When Lu substituting for Mg in ilmenite-type MgGeO3 in R-3 (1 in 8) is calculated with GAM (remark: doubtful: it includes the strain energy of another functional's geometry), the energy of substitution is 0.8 eV. We ran DFT-HSE06 on Ge substituting for Sb in a sheet of Bi2Sb2Ga2Te9 (1 in 4) and found that its energy of substitution is 0.9 eV. When a Nb dopant on a Ti site (site 4 of 4) in orthorhombic HfZr2Ti5N4 in Pmm2 (1 of 15 replaced) is calculated with SCAN+rVV10 (remark: doubtful: it includes the strain energy of another functional's geometry), the energy of substitution is 0.6 eV. We ran PET-OMat-S (machine-learned potential) on As substituting for Te in a sheet of WSTe (1 in 12) and found that its energy of substitution is 0.2 eV. When a vanadium dopant on a Ti site in tetragonal ordered Zr0.5Ti0.5Fe in P4/mmm (1 of 8 replaced) is calculated with DFT-HSE06, the energy of substitution is 1.3 eV. When a Te dopant on an As site (site 2 of 2) in triclinic ordered GaAs0.5Sb0.5 in P1 (1 of 8 replaced) is calculated with DFT (LDA) (remark: doubtful: it includes the strain energy of another functional's geometry), the energy of substitution is 0.6 eV. We ran DFT-PBEsol on an In dopant on a Sc site in hexagonal ScTe in P6_3/mmc (1 of 16 replaced) and found that its energy of substitution is 2.3 eV. When a Mn dopant on a Ti site in cubic TiF3 (1 of 8 replaced) is calculated with DFT-PBEsol, the energy of substitution is 2.8 eV.